## Zn3SeTe2 (I-4m2, No. 119)
rev-vdW-DF2 results
average electron effective mass: 0.08 m0